crystal; space group; system; theory; remark; result
RbK3Au2Sb2; #6; V_Sb^0 (10-fold site), 32-atom cell, from the pure elements; DFT (PBEsol); doubtful; formation enthalpy 2.50 eV
Fe4NiPt5Cu2; #139; -; SevenNet-0 (machine-learned potential); -; mean atomic volume 13.3 Å³ per atom
Mg14InSn; P4/mmm; Ag substituting for Mg (site 2 of 5), 1 in 28; GAM; -; substitution energy -0.17 eV
SrMg2Pt; #160; -; DFT-LDA; -; "DOS within ~0.2 eV of E_F 0.537 states/eV per atom; avg. Fermi velocity v_F 5.982 10⁵ m/s"